Calculated properties

r²SCAN run on B4C (Cm, No. 8), chlorine substituting for carbon (ClC), site 2a, first coordination shell 4 × B, average site–B distance 1.56 Å (remark: this charge state isn't settled) finished: magnitude of the Cl displacement from its lattice site for defect charge +3 = 0.27 angstrom, magnitude of the Cl displacement from its lattice site for defect charge +2 = 0.27 angstrom